We ran PBEsol on Ag ad-cluster of 6 atoms on Rh(111) (energetically preferred flat adsorption geometry) and found that its minimum Ag–Ag distance within the cluster is 2.78 Å, its minimum distance to surface Rh atoms is 2.68 Å, its Σq_Bader over the cluster atoms is 0.24 e, its net spin magnetization of the cluster by Hirshfeld partitioning is 0.0 Bohr magnetons and its binding energy of the cluster to the surface, relative to the free cluster in the same frozen geometry (positive if bound) is 8.77 eV.
We ran r2SCAN+rVV10 on Ag_6 on hydroxylated monoclinic HfO₂(-111), terminal OH density 2.3 nm⁻², bridging OH density 2.3 nm⁻² (energetically best mounded or standing shape) and found that its minimum Ag–Ag distance within the cluster is 2.65 Å, its minimum distance to surface O atoms is 2.31 Å, its Σq_Bader over the cluster atoms is 0.12 e, its net spin magnetization of the cluster by Hirshfeld partitioning is 0.0 Bohr magnetons and its binding energy of the cluster to the surface, relative to the free cluster in the same frozen geometry (positive if bound) is 3.31 eV.